First-principles data

crystal & symmetry & case & functional & remark & result \\
\hline
Zn$_2$Fe & Cmcm, no. 63 & - & r²SCAN+SOC & - & μ$_{orb}$ of Fe (spins ∥ b) 0.053 Bohr magnetons; Fe orbital moment for magnetization along the a axis 0.057 Bohr magnetons \\
SnTiBa$_2$O$_6$ & Fm-3m, no. 225 & La-on-Ba substitution, at the defect's most favorable μ limit & r²SCAN with HSE06 band edges & further charges may be stable & defect formation energy E^f for a mid-gap Fermi level -0.50 eV \\
Ti2Mn3Si & P63/mmc & - & r²SCAN+SOC & - & m$_{orb}$(Mn) for M ∥ c 0.009 Bohr magnetons; μ$_{orb}$ of Ti (spins ∥ b) -0.011 Bohr magnetons; μ$_{orb}$ of Mn (spins ∥ b) 0.009 Bohr magnetons \\
Ga$_2$PdMg$_3$Y$_3$ & P-62m, no. 189 & neutral Y vacancy, Y-rich & DFT (r2SCAN) & - & formation energy of the unrelaxed defect 3.71 eV \\
Rb$_2$CmF$_6$ & P-62m, no. 189 & - & r²SCAN shifted to the HSE06 gap & - & real part of the complex refractive index at 589 nm 1.40 \\
CuPt$_4$Co & P4/mmm, no. 123 & - & r²SCAN+SOC & - & MCA constant 0.24 MJ/m³; E$_{MAE}$ 0.13 meV per magnetic atom \\
Y3Mg3PtGa2 & P-62m & - & DFT (r2SCAN) & - & principal component of the electric field gradient at the platinum site 3.50 ×10²¹ V/m²; platinum electric field gradient (EFG) asymmetry parameter 0.00 \\
VNi$_2$S$_3$ & P2$_1$/m, no. 11 & - & r²SCAN+SOC & - & m$_{orb}$(V) for M ∥ [0.17 0 1] -0.002 Bohr magnetons \\
Zn$_4$AuLa & Cmcm, no. 63 & - & DFT (r2SCAN) & - & principal component of the electric field gradient at the gold site 8.94 ×10²¹ V/m²; gold electric field gradient (EFG) asymmetry parameter 0.63 \\
V6CrCo & Cmmm & - & DFT (r2SCAN) & - & universal anisotropy 2.7 \\
TaVPd6 & P4/mmm & - & DFT (r2SCAN) & - & magnitude of the V quadrupole coupling constant 3.13 MHz; highest nuclear quadrupole resonance frequency of vanadium 0.669 MHz \\
Bi$_2$AuSc$_6$ & P-62m, no. 189 & - & DFT (r2SCAN) & - & principal component of the electric field gradient at the gold site 8.50 ×10²¹ V/m²; gold electric field gradient (EFG) asymmetry parameter 0.00; magnitude of the Au quadrupole coupling constant 112 MHz; highest nuclear quadrupole resonance frequency of gold 56.2 MHz; principal component of the electric field gradient at the bismuth site 0.72 ×10²¹ V/m² \\
EuGd2Te4 & P2/m & - & r²SCAN+U & - & Curie–Weiss temperature -23 K \\
ordered BeTe$_{0.75}$Se$_{0.25}$ & P-4m2, no. 115 & - & DFT (r2SCAN) & signs depend on the cell's orientation & r51 (ionic) 0.86 pm/V; r13 (ionic) 0.78 pm/V \\
Fm-3m AcH$_2$(111)/P-62m CaAgAs(10-10) stack & - & - & r²SCAN+rVV10 with HSE06 band edges & this method failed a lab check: a barrier's change between two metals on one substrate & electron Schottky barrier 0.28 eV; hole Schottky barrier -0.21 eV \\
Sn$_3$AuK & I4mm, no. 107 & - & DFT (r2SCAN) & - & principal component of the electric field gradient at the gold site -8.66 ×10²¹ V/m²; gold electric field gradient (EFG) asymmetry parameter 0.00 \\